crystal & symmetry & case & functional & remark & lowest principal value of the migration dipole tensor, P_saddle − ⟨P_ground⟩ with the ground state averaged over its orientations (positive when it dilates the lattice) [eV] & middle eigenvalue of ΔP = P_saddle − ⟨P_ground state⟩, with ⟨ ⟩ the average over orientations (positive for lattice expansion) [eV] & maximum eigenvalue of the elastic dipole difference P_saddle − ⟨Pgs⟩, with ⟨ ⟩ the average over orientations (positive = expansive) [eV] \\
\hline
CaF2 & Fm-3m & interstitial Be (Be(i)) diffusion, path: the lowest for long-range travel, charge +2 & PBEsol & a rival form or path lies close; not checked against measurements & -3.7 & 0.6 & 3.3 \\